Calculated properties

B2GP-PLYP-D3(BJ)//ωB97X-D3(BJ) run on dissociative ionization of gaseous AgCl(PH3) to AgCl⁺ + PH3 + 2e⁻ by electron impact (remark: not checked against measurements) finished: thermochemical threshold energy at 0 K = 11.29 eV
r²SCAN-D4//ωB97X-D3(BJ) run on dissociative electron ionisation of an isolated MoO2Br molecule giving neutral MoOBr, O⁺ and 2 outgoing electrons (remark: not checked against measurements) finished: thermochemical threshold energy at 0 K = 20.16 eV
r2SCAN run on zinc-blende InP (F-43m), vacancy of In next to interstitial H, charge -2, atom: P with 3 In at 2.52 to 2.53 Å, 2.2 Å from the defect finished: Bader charge of P (ground state) = -0.69 e, change in the Bader charge of P (from the perfect crystal) = 0.13 e
DD-r²SCAN run on diamond cubic silicon, pair made of an O interstitial and a monovacancy (O_i–v_Si), net spin 1 μB at charge +1 and 0 μB at charge 0 (remark: a lower electronic state was found; such values missed their lab check) finished: vertical emission energy if radiative (electron capture at charge +1) = 0.76 eV, vertical photoionization energy (hole release from charge +1) = 0.39 eV
r²SCAN+rVV10//rev-vdW-DF2 run on the reaction CH2* → CH* + H* on Mo/N-terminated β-Mo2N(001) (remark: the same calculation in rev-vdW-DF2 missed its lab check) finished: activation barrier from the adsorbed reactant = 0.08 eV
transition-state theory with Eckart tunneling on ωB97M-V//ωB97X-D3(BJ) run on gas-phase abstraction from AlCl3 by CH3 to form AlCl2 and CH3Cl finished: log10 of the rate constant in cm³ molecule⁻¹ s⁻¹ (100 °C, high-pressure limit) = -31.3, log10 of the rate constant in cm³ molecule⁻¹ s⁻¹ (200 °C, high-pressure limit) = -27.4, log10 of the rate constant in cm³ molecule⁻¹ s⁻¹ (300 °C, high-pressure limit) = -24.8, log10 of the rate constant in cm³ molecule⁻¹ s⁻¹ (400 °C, high-pressure limit) = -22.9
HSE06 run on HfO2:Lu,Ta (12.5 and 12.5 cat%, respectively) in the monoclinic P21/c phase, stress-free, one quasi-random Hf24Lu4Ta4O64 cell (remark: not checked against measurements) finished: mean optical permittivity = 4.31
rev-vdW-DF2//r²SCAN+rVV10 run on bare TiN(100), reaction [C2F3O2]* + Ru(EtCp)2 → EtCp* + [C2F3O2]Ru(EtCp)* (Ru(EtCp)2 = bis(ethylcyclopentadienyl)ruthenium) at a full inhibitor layer of CF3COOH (bound by CF3COOH → C2O2F3* + ½ H2; 5.6 per nm²), 1.78 nm² cell (remark: not checked against measurements; from a constrained structure, not a true saddle) finished: transition-state energy (relative to the separated reactants) = 7.52 eV, activation barrier (from the adsorbed state) = 8.22 eV
r²SCAN+rVV10 run on densified amorphous SiO2, one HF molecule, at one cell's lowest site, centred 2.6 Å from the nearest atom of the undisturbed glass, closest contact H to O 1.85 Å, at rest (remark: the glass is a bond-switching model) finished: Bader charge of the molecule = -0.03 e, bond length in the molecule = 0.945 Å, largest displacement of an atom of the glass = 0.08 Å, strain energy of the glass = 0.05 eV
harmonic transition-state theory on rev-vdW-DF2 run on splitting of surface-bound C2H2 into 2 surface-bound CH fragments on silicon-terminated TaSi2(10-12) (remark: this method missed its lab check on barriers) finished: log10 of the forward rate constant in s⁻¹ (200 °C) = 5.8, log10 of the forward rate constant in s⁻¹ (300 °C) = 7.1, log10 of the forward rate constant in s⁻¹ (400 °C) = 8.1, log10 of the backward rate constant in s⁻¹ (300 °C, per site at unit coverages) = 2.9, log10 of the reaction probability per collision from the gas (300 °C) = 0.0
transition-state theory on rev-vdW-DF2//r²SCAN+rVV10 run on amorphous Si2N2O with surface coverages of 1.7 nm⁻² for NH2, 3.4 nm⁻² for OH and 3.4 nm⁻² for NH, reaction O-H* + Ru(tmm)(CO)3 → O-Ru(CO)3(tmm·H)* (Ru(tmm)(CO)3 = tricarbonyl(trimethylenemethane)ruthenium), 1.18 nm² cell, gas at 10 Pa (remark: this method missed its lab check on sticking probabilities; its edge-sharing tetrahedra may be unusually reactive; one patch of a glass that a learned potential made; the slab has a lower form) finished: Arrhenius activation energy of the reaction from the adsorbed state (250 °C) = 1.00 eV, log10 of the rate constant of the reaction from the adsorbed state in s⁻¹ (250 °C) = 2.9, log10 of the reverse rate constant in s⁻¹ (250 °C) = 6.3, log10 of the forward rate per site in s⁻¹, ignoring the reverse reaction (250 °C) = -5.1
HSE06 run on Se interstitial embedded within the layer of free-standing single-layer Janus 2H-MoSSe (remark: the same atoms are lower as another defect; such values missed their lab check) finished: transition level above valence band (+2/+1) = -0.01 eV, transition level below conduction band (+2/+1) = 2.11 eV, transition level relative to the vacuum level (+2/+1) = -6.08 eV, transition level above valence band (+1/0) = 0.62 eV, transition level below conduction band (+1/0) = 1.49 eV, transition level relative to the vacuum level (+1/0) = -5.45 eV
HSE06 ΔSCF on r²SCAN+rVV10 geometries run on amorphous HfO2 with a surface OH density of 6.7 nm⁻², surface O atom (bonded to H and Hf, and to Si of the adsorbate; 0.1 Å below the adsorbate-free surface's top heavy atom; one of 2 alike) beside intact adsorbed SiCl4, coverage 0.84 per nm² (remark: its lab check passed, but had no case like this; one small patch, and a learned potential made the glass; at best metastable, as a reacted form is lower) finished: core-level O 1s binding energy (from the vacuum level of the adsorbate-free surface, calibrated to one measured line) = 537.03 eV, core-level O 1s binding-energy shift (relative to the substrate's own line) = 2.68 eV
r²SCAN-D4//ωB97X-D3(BJ) run on reactant complex of the gas-phase ligand exchange Al(CH3CH(CH3)O)(CH3)2 + Zn(C2H5)2 → Al(C2H5)(CH3)2 + Zn(CH3CH(CH3)O)(C2H5), singlet (remark: not checked against measurements) finished: enthalpy at 298 K relative to the separated reactants = -53.9 kJ/mol
r²SCAN+rVV10 on rescaled r²SCAN geometries run on W (tungsten) (Pm-3n, no. 223), bound vacancy–oxygen pair, the lowest of the inequivalent W sites, O next to 4 W, including the vacancy's formation, O taken from O2 gas (remark: not checked against measurements) finished: solution energy (without zero-point energy) = 1.68 eV, solution energy (with zero-point energy from r2SCAN) = 1.70 eV
r2SCAN run on In-Ga-Zn oxide (amorphous, 5:1:3 metal atomic ratio), O atom (bonded to 2 In, 1 Ga and 1 Zn; 3.87 Å from the defect) at interstitial H (charge +1; as a hydroxyl; nearest metals Zn at 2.3 Å, In at 2.6 Å, In at 2.7 Å, In at 2.7 Å and Zn at 3.0 Å) (remark: not checked against measurements; a learned potential made the glass; without the cell's charged background, about 0.2 eV higher per unit of positive charge; with the core hole its sign may differ) finished: initial-state O 1s binding-energy shift (relative to its element's mean in the defect-free film) = 1.22 eV, initial-state O 1s binding-energy shift (relative to the same atom without the defect) = 0.05 eV